Crystal, Symmetry, Case, observed, Theory, Calculated band gap [eV]
C3H6MoN2O6, P21/m, under 3 GPa pressure, -, GW (G0W0 from r2SCAN), 5.3
Ga2BiSb, P-4m2, "P-4m2 ordering, 17% unlike pairs", -, GGA-PBEsol, 0.0
In2SnSe, Amm2, -, -, r²SCAN, 0.0
Ba2PdSe, R-3m, -, -, HSE, 1.2
Rb2CdGeSe4, I-4, -, -, r²SCAN, 2.0
ordered In0.4Al0.6As0.6Sb0.4, Imm2, +1.5% isotropic strain within the (001) plane, -, r2SCAN+D3(BJ), 0.8
CsCl-type strontium sulfide, -, under 1.5 GPa pressure, SrS (Fm-3m) at ambient pressure: band gap 4.1 eV (298 K), GGA-PBEsol, 1.5
Ru3NiAl4, Cmmm, "+1.6% uniaxial strain along [001], other dimensions held", -, GGA-PBEsol, 0.0